DFT results

r2SCAN predicts that Li2CaN (lithium calcium nitride) (P3m1) has a bulk modulus B_0 of 30 GPa. r2SCAN gives MnCoGe2 (manganese cobalt germanide) (P2_1) a bulk modulus B_0 of 116 GPa. r2SCAN predicts that HfSnO4 (hafnium tin oxide) (P2_12_12) has a bulk modulus B_0 of 190 GPa. r2SCAN predicts that tetragonal TiIr has a bulk modulus B_0 of 245 GPa. r2SCAN gives dolomite-type CaSn(BO3)2 a bulk modulus B_0 of 129 GPa. r2SCAN gives intermetallic Mo3Bi2 (I4/mmm) a bulk modulus B_0 of 55 GPa. r2SCAN predicts that CsRbCdSiSe4 (Pca21) has a bulk modulus B_0 of 23 GPa. r2SCAN+rVV10 predicts that Mo2CS2 (R-3m) has a bulk modulus B_0 of 85 GPa. r2SCAN gives LiHf3N4 (I4/mmm) a bulk modulus B_0 of 243 GPa. r2SCAN+rVV10 predicts that K2Sn2O3 (potassium tin oxide) (R32) has a bulk modulus B_0 of 36 GPa. r2SCAN gives GdAgO3 (gadolinium silver oxide) (Pbcm) a bulk modulus B_0 of 124 GPa. r2SCAN+U gives WMoO4 (Cmmm) a bulk modulus B_0 of 233 GPa. r2SCAN+rVV10 predicts that Mg2TaN2 (magnesium tantalum nitride) (P6_3/mmc) has a bulk modulus B_0 of 139 GPa. r2SCAN+U gives Cs2MnO2 (cesium manganese oxide) (Ibam) a bulk modulus B_0 of 27 GPa. r2SCAN+U gives Cu2Ta4O11 (copper tantalum oxide) (C2/c) a bulk modulus B_0 of 205 GPa. r2SCAN gives Ba6PbO8 (Fm-3m) a bulk modulus B_0 of 75 GPa.